Simulation summary

compound	system	method	remark	result
reaction Mo(CH2CHCH2)(Cp)* → Mo(Cp)* + CH2CHCH2* on Mo(110)	-	harmonic transition-state theory on optB88-vdW//rev-vdW-DF2	the same calculation in rev-vdW-DF2 missed its lab check on barriers	base-10 logarithm of the forward reaction rate constant in s⁻¹ at 200 °C 7.7; base-10 logarithm of the forward reaction rate constant in s⁻¹ at 300 °C 8.7; base-10 logarithm of the forward reaction rate constant in s⁻¹ at 400 °C 9.3; 300 °C reverse rate constant per site at unit coverages, log10(k/s⁻¹) 6.9
decomposition of adsorbed Ru(acac)(CO)2 to adsorbed Ru(CO)2 and adsorbed acetylacetonate on the (10-11) surface of ruthenium	acac: acetylacetonate	harmonic transition-state theory on rev-vdW-DF2	this method missed its lab check on barriers	base-10 logarithm of the forward reaction rate constant in s⁻¹ at 200 °C -0.9; base-10 logarithm of the forward reaction rate constant in s⁻¹ at 300 °C 1.4; base-10 logarithm of the forward reaction rate constant in s⁻¹ at 400 °C 3.0; 300 °C reverse rate constant per site at unit coverages, log10(k/s⁻¹) -2.3
carbon-depositing step CCHCHC(C)CHC* → CCHCHCCHC* + C* on the (111) face of rhodium	-	harmonic transition-state theory on r2SCAN+rVV10//rev-vdW-DF2	the same calculation in rev-vdW-DF2 missed its lab check on barriers; the saddle has no imaginary mode on a rigid slab; the barrier may be too low, as DFT didn't follow the whole path; the slab's lower magnetic state isn't used	base-10 logarithm of the forward reaction rate constant in s⁻¹ at 200 °C 0.7; base-10 logarithm of the forward reaction rate constant in s⁻¹ at 300 °C 2.8; base-10 logarithm of the forward reaction rate constant in s⁻¹ at 400 °C 4.4; 300 °C reverse rate constant per site at unit coverages, log10(k/s⁻¹) 2.4
breakdown of CH2CO already adsorbed on iridium (211) into CH2* and CO*	-	harmonic transition-state theory on RPBE//rev-vdW-DF2	the saddle is mainly another motion than the bond's breaking	base-10 logarithm of the forward reaction rate constant in s⁻¹ at 200 °C 12.4; base-10 logarithm of the forward reaction rate constant in s⁻¹ at 300 °C 12.4; base-10 logarithm of the forward reaction rate constant in s⁻¹ at 400 °C 12.4; 300 °C reverse rate constant per site at unit coverages, log10(k/s⁻¹) -0.4; log₁₀ of the surface reaction probability per collision from the gas phase at 300 °C 0.0